At the r2SCAN level, beta-Ca2SiO4 (#14) shows a LTC in the direction of easiest heat flow at 300 K from the phonon Boltzmann equation at the r2SCAN level of 3.37 W/(m K).